Computed values

GGA-PBEsol gives Zr substituting for Sc (site 2 of 2) in LaSc2BiO6 in R3 (12.5% Zr) an a of 5.746 Å, a c of 14.03 Å, an average distance from the dopant site to its 6 nearest neighbors of 2.093 Å and a relative variation of the volume per atom of 0.056 %.